Within r2SCAN, Cs2PdH6 (cesium palladium hydride) (space group Fm-3m) is found to have a mean Bader basin volume (Cs) of 40.4 Å³, a mean Bader basin volume (Pd) of 18.2 Å³ and a mean Bader basin volume (H) of 11.3 Å³. Within r2SCAN, LiInMo2O8 (lithium indium molybdenum oxide) (space group C2/c) is found to have a bulk modulus of 122 GPa.